r2SCAN+rVV10 run on NaTl2GaI4 (space group P2/m) finished: ΔE_f = -0.8 eV/atom
r2SCAN+rVV10 shifted to the HSE06 gap run on monoclinic Cs2SiSe3 (space group C2/m) finished: refractive index n_b at 589 nm = 2.00, principal refractive index at 589 nm (18° from a) = 2.13, principal index of refraction at λ = 589 nm with vibration direction 52° from c = 2.16